Computed values

CrMoAs2 (Pmc21) (at 4 GPa) was studied in r2SCAN meta-GGA, where its lattice constant a equals 3.276 Å, its lattice constant b equals 6.207 Å, its lattice constant c equals 5.804 Å, its density equals 8.379 g/cm³, its mean distance to the nearest neighbour equals 2.438 Å and its shortest distance from Cr to its first shell of neighbours equals 2.398 Å.